Calculations on PbB₂SnO₆ in R3̄ (+3% [0001] uniaxial strain, lateral dimensions fixed) with r²SCAN0+SOC yield a calculated VBM–CBM gap of 5.86 eV.